Computed values

r²SCAN+rVV10 gives polar orthorhombic (Pca21) HfO2 with Eu on 12.5% of the cation sites and compensating vacancies on 3.12% of the O sites (stress-free, one quasi-random Hf28Eu4O62 cell) an effective coordination number of Eu of 6.8, a mean bond length of Eu of 2.328 Å, an effective coordination number of Hf of 6.5, a mean bond length of Hf of 2.125 Å, an effective coordination number of O of 3.3 and a mean bond length of O of 2.139 Å.